When Ni₂Pd₄Cu₃ (space group I4/mmm, no. 139) is calculated with r2SCAN (remark: the magnetic order is undecided), the largest atomic moment is 0.89 μB, the magnetisation is 0.20 T, the size of the spin polarisation at Fermi level is 50 % and the lead of parallel spins over the best other order is 0.0 meV per magnetic atom.

When La₃GdRuI₅ (space group P1, no. 1) is calculated with HSE06, the calculated band gap is 0.4 eV.

When TiBO₃ (space group C2/c, no. 15) (transition: Curie) is calculated with HSE06 fit to orders, the Curie-Weiss temperature by the fit to orders in HSE06 is 9 K.

When Bi₂ZnZrO₆ (space group R3, no. 146) is calculated with r2SCAN+rVV10, the volume is 14 Å³ per atom.

When SrZnAl₂S₅ (space group Pna2₁, no. 33) is calculated with r2SCAN, the density is 2.75 g/cm³, the energy above competing phases is 102 meV/atom and the cohesive energy is 4.24 eV/atom.

We ran r2SCAN on the (210) surface of Ti₂Mn₃CoGa₂ (space group Pn3̄m, no. 224) and found that its surface energy is 1.9 J/m².

When Sr2LaGaS5 (space group Pnma) is calculated with r2SCAN, the volume is 25 Å³ per atom.

We ran r2SCAN on AgPtAuO₂ (space group C2/m, no. 12) and found that its magnetic moment is 0.0 μB per atom.

We ran HSE06 on K₄Mo₂O₇(O₂) (space group Cm, no. 8) and found that its calculated least direct gap is 4.83 eV.

We ran HSE06 on LiBe4P3 (space group R-3m) and found that its calculated least direct gap is 2.74 eV.

When Mn₂GeC (space group P6₃/mmc, no. 194) (double counting: fixed, bands: r2scan, kelvin: 600) is calculated with r2SCAN+DMFT at 600 K with a fixed double counting, paramagnetic, the paramagnet's gap by DMFT is 0.0 eV, the lasting local moment by DMFT is 1.31 μB and the instantaneous local moment by DMFT is 2.29 μB.

When Mg₂CoO₄ (space group Fd3̄m, no. 227) is calculated with r2SCAN+U, the formation energy is -2.1 eV per atom.

When the (112̄2) surface of ZrTiVMn₃ (space group P3̄m1, no. 164) is calculated with r2SCAN, the work function is 3.9 eV.

When SrC2 (space group Pa-3) is calculated with HSE06, the calculated least direct gap is 4.84 eV.

When the (101̄7) surface of LaCoSi₂ (space group R3̄m, no. 166) (spin-unpolarized) is calculated with r2SCAN, the work function is 3.4 eV.

When CuNi₂O₃ (space group C2/m, no. 12) is calculated with HSE06 fit to orders, Monte Carlo (remark: classical, and 571 K with the quantum factor), the Néel temperature by the fit to orders in HSE06 is 253 K.